Simulation summary

At the r²SCAN+rVV10//rev-vdW-DF2 level, the reaction TaNBr2* + H* → TaNBr* + HBr* on N-terminated ε-TaN(10-11) (remark: this method puts whole depositions too far uphill) shows a reaction energy with each species adsorbed separately of 2.81 eV.
According to RPBE//rev-vdW-DF2, the reaction CH3CH2CH2CH2* → CH3CH2CH2CH* + H* on Ni/Si-terminated NiSi(111) (remark: the barrier may be too low, as DFT didn't follow the whole path) has an activation energy from the adsorbed reactant of 1.40 eV.
According to HISS, oxygen vacancy with 2 incorporated hydrogen atoms near the interface of amorphous Al2O3 on amorphous SiO2 (a-Al2O3 side of interface 1, d = 0.6 Å) (remark: one site in one model; shallow levels aren't counted; the passivant doesn't stay bonded at the defect; includes a wider rearrangement of the stack; its depth differs with its charge) has a stable charge state q at EF = EV (amorphous Al2O3) of 4 e and a q at EF = E_CBM of amorphous Al2O3 of 0.00 e.
According to r²SCAN, the point defect Fe_In in zinc-blende InP (charge q = 0, 2S = 5) has a Fe–P distance to the 4 nearest P neighbors of 2.37 Å and a Fe–P stretching force constant for the 4 nearest P neighbors of 4.6 eV/Å².